Task: estimate the HSE06 result for the •Si≡C3 defect near the interface of SiO2 on polar-face 4H-SiC in model 3 (0.7 Å into the 4H-SiC from interface 1, the Si face, (0001), of 4H-SiC against SiO2) (remark: one site in one model; this method failed its lab check).
Answer: fixed-geometry +1 → 0 level above the valence-band edge of 4H-SiC 2.28 eV, reorganization energy in the final charge state, q = +1 → 0 0.74 eV, fixed-geometry 0 → +1 level above the valence-band edge of 4H-SiC 0.58 eV, reorganization energy in the final charge state, q = 0 → +1 0.96 eV and mass-weighted atomic displacement on charge capture or emission, ΔQ (+1/0) 1.9 amu^½ Å